Simulation summary

We ran r2SCAN+U on ZnV3O8 in Ima2 (remark: the magnetic order is undecided) and found that its maximum on-site magnetic moment is 0.70 Bohr magnetons, its magnetisation μ_0M is 0.08 T and its FM stabilisation energy against the most favourable competing order is 0.0 meV per magnetic atom.
We ran an optimally tuned hybrid (PBE-based) on wülfingite (Zn(OH)2) and found that its tuned fraction of short-range exact exchange is 35.9 % and its spatial spread of the Wannier orbital on which the hybrid functional is tuned is 0.83 Å².
When ordered Ge0.2Si0.8C in P21, No. 4 is calculated with r2SCAN+rVV10, the modulus of elasticity in shear is 193 GPa and the modulus of elasticity in tension is 449 GPa.
When NdNiGe in Pnma is calculated with r²SCAN, the mean atomic volume is 19 Å³/atom.
We ran r²SCAN on Ta2Pd in P4/nmm, No. 129 and found that its modulus of elasticity in shear is 72 GPa and its modulus of elasticity in tension is 193 GPa.
When the (112) surface of DyNbO4 in I41/a is calculated with r²SCAN, the specific surface energy is 1.2 J m⁻².
When Sc6V13C18 in R-3, No. 148 is calculated with r²SCAN, the magnetic moment is 0.0 μB per atom.
When AuIn2AlAs2Te2 in P-4m2, No. 115 is calculated with r2SCAN+rVV10, the mass density is 6.18 g/cm3, the atomization energy per atom is 3.33 eV atom⁻¹ and the DOS at the Fermi level is 0.003 per eV per atom.
We ran r²SCAN on La4Pt9Ga24 in C2/m, No. 12 and found that its magnetic moment is 0.0 μB per atom.
We ran r²SCAN on the (211) surface of L12 Pt3Sn in Pm-3m and found that its workfunction is 5.0 eV.
We ran r²SCAN on SnF2 in Pbcn, No. 60 and found that its mass density is 4.96 g/cm3, its formation energy ΔE_cp relative to the most competing phases is -23 meV/atom and its atomization energy per atom is 4.08 eV atom⁻¹. Experimentally, SnF2 (C2/c) has a cohesive energy of 3.81 eV per atom (heats of formation). Experimentally, SnF2 (monoclinic, C2/c) has a density of 4.875 g/cm³ (single crystal, 293 K, X-ray).
When K2HgSnS4(100) in I-42m, No. 121 is calculated with r2SCAN+rVV10, the specific surface energy is 0.4 J m⁻².
We ran GW (G₀W₀@r2SCAN) on ordered RuSe0.25S1.75 in R3, No. 146 (start: r²SCAN) and found that its calculated VBM–CBM gap is 1.0 eV.
When the (010) surface of AgCuZnSiS4 in Pc is calculated with the study of adsorption in HSE06+D4 (starting from r2SCAN's structures), the CO adsorption energy (HSE06+D4) is -0.72 eV.
We ran r²SCAN on Zr3Tl2B4 in P-3m1 and found that its mean atomic volume is 15 Å³/atom.
When Ag3CdAl2 in P-6m2, No. 187 is calculated with r²SCAN, the modulus of elasticity in shear is 40.9 GPa and the modulus of elasticity in tension is 108 GPa.